First-principles data

With GGA-PBE, we obtain for NiPtFe$_6$ [P4/mmm] a lattice constant a of 4.036 Å and a lattice constant c of 6.130 Å. With GGA-PBE, we obtain for GaNaSSe [P3m1] a lattice constant a of 3.730 Å, a lattice constant c of 6.869 Å, a density of 4.087 g/cm³, a mean distance to the nearest neighbour of 2.649 Å and a mean distance from Na to its 8 nearest neighbours of 3.075 Å. Calculations on Hf2SSeTe2 [Pm] with PBE+D3(BJ) yield a lattice constant a of 6.324 Å, a lattice constant b of 3.764 Å, a lattice constant c of 6.522 Å, a density of 7.736 g/cm³, a mean distance to the nearest neighbour of 2.667 Å and a β of the conventional cell of 90.12 °. Calculations on a hafnium dopant on a tungsten site in ordered W$_{0.4}$Mo$_{0.6}$N [P$\bar{6}$m2] (doped with 12.5% hafnium) with GGA-PBEsol yield a lattice constant a of 2.859 Å, a lattice constant c of 14.21 Å, a mean distance from the doped site to its 6 nearest neighbours of 2.208 Å and a change in volume per atom of 0.613 %. Calculations on a phosphorus dopant on a selenium site (site 2 of 3) in ZrHf$_2$Se$_6$ [P$\bar{3}$m1] (doped with 16.7% phosphorus) with PBE+D3(BJ) yield a lattice constant a of 3.689 Å, a lattice constant c of 17.78 Å, a mean distance from the doped site to its 3 nearest neighbours of 2.603 Å and a change in volume per atom of -4.075 %. With GGA-PBEsol, we obtain for Sn$_2$Au [Fm$\bar{3}$m] a lattice constant a of 6.678 Å, a density of 9.689 g/cm³, a mean distance to the nearest neighbour of 2.892 Å and a shortest distance between two atoms of 2.892 Å. Experiment gives Sn2Au (ε, orthorhombic, Pbca) a density of 10.07 g/cm³. Calculations on HgCd$_2$SeTe$_2$ [P3m1] with GGA-PBEsol yield a lattice constant a of 4.508 Å, a lattice constant c of 11.01 Å, a density of 6.508 g/cm³, a mean distance to the nearest neighbour of 2.727 Å and a shortest distance between two atoms of 2.641 Å. With GGA-PBE, we obtain for HgCd$_2$S$_2$Se [P3m1] a lattice constant a of 4.269 Å and a lattice constant c of 10.45 Å.